Simulation summary

formula, symmetry, theory, remark, result, observed
La2SiO5, P21/c, PBE0, -, calculated direct gap E_g^dir 7.01 eV; mass density 5.45 g cm⁻³; decomposition energy (negative if stable) -36 meV per atom, -
ilmenite NaSbO3, -, HSE06+D3, -, calculated direct gap E_g^dir 5.15 eV; mass density 5.13 g cm⁻³; decomposition energy (negative if stable) -75 meV per atom, "band gap 3.6 eV (ilmenite), density 4.95 g/cm³ (brizziite, calculated from X-ray cell)"
Pr3ScO6, R-3, HSE, 4f levels left out, calculated direct gap E_g^dir 5.81 eV; calculated band gap including spin-orbit coupling 5.70 eV, -
Mg5Te4S, I-4, HSE, -, calculated direct gap E_g^dir 3.30 eV, -
Be17Ca12O29, "F-43m, No. 216", HSE, -, calculated direct gap E_g^dir 5.05 eV, -
Gd2Ti2O7, Fd-3m, HSE, -, calculated direct gap E_g^dir 4.49 eV; calculated band gap including spin-orbit coupling 4.42 eV, band gap 3.5 eV (cubic pyrochlore)
cubic La2O3, -, HSE, -, calculated direct gap E_g^dir 5.10 eV, "La2O3 (C-form, Ia-3): optical gap 5.6 eV (film, onset of strong absorption, UV absorption edge)"
HfCaN2, "R-3m, No. 166", r²SCANh, -, calculated direct gap E_g^dir 2.30 eV; calculated band gap including spin-orbit coupling 1.41 eV; mass density 7.89 g cm⁻³; decomposition energy (negative if stable) -188 meV per atom, -